{"formula": "gaseous SiH2FI", "case": "name: fluoroiodosilane", "xc": "binary-encounter-Bethe (BEB) theory on Hartree-Fock orbitals with an ωB97M-V threshold", "remark": "not checked against measurements", "total electron impact ionisation cross-section at 100 eV [Å²]": 8.70, "total electron impact ionisation cross-section at 200 eV [Å²]": 6.69, "total electron impact ionisation cross-section at 500 eV [Å²]": 3.86, "total electron impact ionisation cross-section at 1000 eV [Å²]": 2.32}
{"formula": "a-HfO2 (6.7 OH/nm²)", "case": "reaction O-H* + SiMe2(nBu)(NMe2) → O-SiMe2(nBu)* + HNMe2 (SiMe2(nBu)(NMe2) = butyl(dimethylamino)dimethylsilane), 1.19 nm² cell, gas at 10 Pa", "xc": "transition-state theory on optB88-vdW//r2SCAN+rVV10", "remark": "r2SCAN+rVV10 missed its lab check on sticking probabilities; crowded by its periodic images; one patch of a glass that a learned potential made", "Arrhenius activation energy for reaction from the adsorbed state (250 °C) [eV]": 1.05, "log10 of the first-order rate constant for reaction of the adsorbed species, in s⁻¹, at 250 °C": 1.8}
{"formula": "amorphous In-Ga-Zn-O (In:Ga:Zn = 2:1:3)", "case": "O atom (neighbours Zn at 2.01 Å (which has 4 O), In at 2.10 Å (5 O), In at 2.12 Å (3 O); 2.85 Å from the defect) at an O vacancy (charge +1; the missing O was bonded to 1 In and 2 Zn; nearest metals In at 1.4 Å, Zn at 2.5 Å, Zn at 2.8 Å, In at 3.0 Å and Zn at 3.2 Å)", "xc": "LAK on r2SCAN geometries", "remark": "not checked against measurements; a learned potential made the glass; this form is never the stable one in HSE06", "¹⁷O Fermi contact term [MHz]": -67.9, "¹⁷O hyperfine principal value (smallest in magnitude) [MHz]": -55.4, "intermediate-magnitude principal value of the ¹⁷O hyperfine tensor [MHz]": -56.0, "largest-magnitude ¹⁷O A-tensor principal component [MHz]": -92.2}
{"formula": "Si0.5Ge0.5(100)-(2×1) surface, each dimer atom capped by one Cl", "case": "etch step (*Ge)(*GeCl)(*Si)SiCl → the surface without it + SiCl2(g) (SiCl2 leaving, with its neighbour's Cl), 1.22 nm² cell", "xc": "r2SCAN+rVV10", "remark": "for the first to leave a perfect terrace; one random arrangement of the alloy; other bonds change too", "ZPE correction to ΔE_r to the separated products [eV]": -0.09}
{"formula": "half-Heusler MgAuSn", "xc": "TASK", "remark": "not checked against measurements", "ρ₀λ figure of merit in the constant-mean-free-path approximation [×10⁻¹⁶ Ω m²]": 12.0}
{"formula": "a-Al2O3 (7.2 OH/nm²)", "case": "bis(ethylbenzene)molybdenum adsorbed, 2.22 nm² cell", "xc": "transition-state theory on optB88-vdW//r2SCAN+rVV10", "remark": "not checked against measurements; one patch of a glass that a learned potential made; the slab has a lower form", "Arrhenius activation energy for molecular desorption (250 °C) [eV]": 1.20, "log10 k_des (k_des in s⁻¹) for desorption of the intact molecule at 150 °C": 3.8, "log10 k_des (k_des in s⁻¹) for desorption of the intact molecule at 250 °C": 6.6, "log10 k_des (k_des in s⁻¹) for desorption of the intact molecule at 350 °C": 8.4, "log10 k_des (k_des in s⁻¹) for desorption of the intact molecule at 450 °C": 9.8}
{"formula": "interstitial H in amorphous Ga-Zn-O with an Ga/Zn atomic ratio of 1/2", "case": "156-atom sample no. 6, Fermi level at the conduction band minimum, against ½H2", "xc": "HSE06", "remark": "a learned potential made the glass; the activation energy is too high, to judge by measurements; a lower path may be missing", "formation plus migration energy for long-range diffusion, from the lowest-energy site, charge state +1 [eV]": 0.81}
{"formula": "gas-phase dissociative ionization e⁻ + ScMe2(OH) → ScMe(OH) + CH3⁺ + 2 e⁻", "xc": "CCSD(T)//ωB97X-D3(BJ)", "remark": "not checked against measurements", "0 K thermochemical threshold energy [eV]": 12.84}
{"formula": "electron-impact cracking of WHF5 gas to WF5⁺ + H + 2e⁻", "xc": "r2SCAN-D4//ωB97X-D3(BJ)", "remark": "not checked against measurements", "0 K thermochemical threshold energy [eV]": 10.94}
{"formula": "Si–N bond cleavage in the silicon nitride cluster model SiF3-N(SiH3)2 by HF with H3PO4 in aqueous solution", "case": "3 further explicit waters, etchant at 1 mol/L, its parts already together, associative path", "xc": "PBE0-D3(BJ)/SMD//B3LYP-D4", "remark": "this method missed its lab check; ωB97M-V's Si-N barriers are far below those from measured etch rates", "largest free energy barrier at 25 °C measured from the reactants or any preceding on- or off-pathway minimum [kJ/mol]": 44.1, "log10 k (Eyring, per bond, k in s⁻¹, 25 °C, 1 M preassociated etchant)": 5.1}
{"formula": "amorphous In-Zn-O with In:Zn = 1:1", "case": "O atom (bonded to 3 In; to 3 In and 1 Zn without the defect; 3.07 Å from the defect) at an O vacancy holding two H (charge +2; as one H on metal and a hydroxyl; the missing O was bonded to 2 In and 1 Zn; nearest metals Zn at 1.9 Å, In at 2.0 Å, In at 2.3 Å, In at 3.2 Å and In at 3.4 Å)", "xc": "r2SCAN", "remark": "such values missed their lab check; a learned potential made the glass", "¹⁷O quadrupolar coupling constant C_Q [MHz]": 5.26, "EFG tensor asymmetry": 0.52}
{"formula": "the gas-phase dissociative ionization e⁻ + TaCl5(PMe3) → TaCl5⁺ + PMe3 + 2 e⁻", "xc": "B2GP-PLYP-D3(BJ)//ωB97X-D3(BJ)", "remark": "not checked against measurements", "0 K thermochemical threshold energy [eV]": 11.84}
{"formula": "amorphous HfF4", "case": "reaction Hf* + 4 F* + 2 Ga(NMe2)3(g) → Hf vacancy + HfF2(NMe2)2(g) + 2 GaF(NMe2)2(g) at a top Hf atom (originally bonded to 6 F), 1.39 nm² cell", "xc": "HSE06-D3(BJ)//r2SCAN+rVV10", "remark": "r2SCAN+rVV10 missed its lab check on which materials etch; one site of one small amorphous model", "overall reaction energy, normalised to the number of atoms removed [eV]": 3.50}
{"formula": "fluorinated wurtzite ZnO (10-10) surface with an F coverage of 11.9 nm⁻²", "case": "reaction Zn(CO)* + CO(g) → Zn(CO)2* at a top Zn atom (originally bonded to 4 F and 1 O), 1.34 nm² cell", "xc": "ωB97M-V//r2SCAN+rVV10", "remark": "not checked against measurements; a state may be metastable; the surface is metastable, as it has a lower form", "reaction energy for uptake of the ligand [eV]": -0.53}
{"formula": "amorphous In-Ga-O with In:Ga = 3:1", "case": "In atom (neighbours O at 2.07, 2.16, 2.18, 2.31 and 2.37 Å; nearest metal In at 3.23 Å; 2.38 Å from the defect) at an O vacancy (charge +1; the missing O was bonded to 4 In; nearest metals In at 2.2 Å, In at 2.3 Å, In at 2.3 Å, In at 2.4 Å and In at 3.6 Å)", "xc": "HSE06 on r2SCAN geometries", "remark": "a learned potential made the glass; it may ionize in a larger cell; this form is never the stable one in HSE06", "s-projected atomic spin population (PAW sphere) [electrons]": 0.014, "spin-up minus spin-down p occupancy of the atom's PAW sphere [electrons]": 0.008, "on-site d spin population (PAW sphere) [electrons]": 0.005}
{"formula": "amorphous In-Ga-O with In:Ga = 1:5", "case": "H atom (neighbours Ga at 2.06 Å (which has 4 O); nearest O at 2.21 and 2.46 Å; H at 2.20 Å) with the most spin in its sphere at an O vacancy holding two H (charge +1; as two H on metals; the missing O was bonded to 1 In and 3 Ga; nearest metals Ga at 2.1 Å, Ga at 2.3 Å, In at 2.3 Å, Ga at 2.9 Å and In at 3.6 Å)", "xc": "r2SCAN", "remark": "a learned potential made the glass; the structure isn't a minimum in HSE06; this form is never the stable one in HSE06", "s-projected atomic spin population (PAW sphere) [electrons]": 0.313}